| Crystal | Case | Functional | Remark | log10 of the reactive sticking probability at 300 °C, assuming no blocking by the layer |
|---|---|---|---|---|
| reaction Ru(EtCp)(dmpd)* → Ru(CH3C(CH)CHC(CH2)CH3)(EtCp)* + H* on Ru(0001) precovered with 3.8 NH per nm² | 1.59 nm² cell, dmpd: 2,4-dimethylpentadienyl | harmonic transition-state theory on RPBE//rev-vdW-DF2 | any barrier to entering the layer is left out; may be too fast, as any rise to the separated fragments isn't counted | -27.0 |